DFT results

Ti2TaSe6 [C2/m] | rVV10 | average volume per atom 22.7 Å³ per atom
AlPb2TaO6 [Pmm2] | SevenNet-l3i5 (machine-learned potential) | VRH shear modulus G 94.79 GPa | E_Hill 239.9 GPa | Hill-averaged Poisson ratio 0.265 | vL (polycrystal) 5.595 km/s | S-wave velocity of the polycrystalline material 3.163 km/s | elastic Debye temperature θD 450.2 K
K2CuAs [Cmcm], -2.25% biaxial strain in the (001) plane | DFT-PBE (remark: without LO-TO splitting) | maximum zone-center phonon frequency (no LO-TO splitting) 269 1/cm
Co4GeSi3 [P2_1], +2.4% uniaxial strain along [010] | DFT-r2SCAN | unit-cell edge length a 5.255 Å | unit-cell parameter b 6.142 Å | c lattice constant 5.852 Å | volumetric mass density 6.903 g/cc | mean distance to the closest neighbouring atom 2.283 Å | shortest Co–X distance (X in the first shell) 2.271 Å